r2SCAN meta-GGA run on H_i in the interface region of Al₂O₃ on In-terminated InP(001), 0.3 Å into the InP from interface 2, the lower cation-terminated (001) face of InP against Al2O3, bonded to 1 O at charge +1, bonded to 1 O at charge -1 (remark: one site in one model; shallow levels aren't counted; includes a wider rearrangement of the stack) finished: stable charge state across the InP band gap = 1 e